First-principles data

Task: estimate the LAK on r²SCAN geometries result for an In atom (neighbours O at 2.06, 2.11, 2.11, 2.20 and 2.23 Å; nearest metal Ga at 3.02 Å; 2.31 Å from the defect) at an O vacancy (charge +1; the missing O was bonded to 2 In and 1 Ga; nearest metals Ga at 1.7 Å, In at 2.3 Å, In at 2.3 Å, Ga at 3.3 Å and Zn at 3.3 Å) in low-density amorphous InGaZnO4 (4.75 g/cm³) (remark: a learned potential made the glass; this form is never the stable one in HSE06).
Answer: s-channel spin population in the atom's projector augmented-wave sphere 0.007 electrons, p-projected spin density integrated over the atomic PAW sphere 0.000 electrons and d-orbital spin population in the atom's PAW sphere 0.001 electrons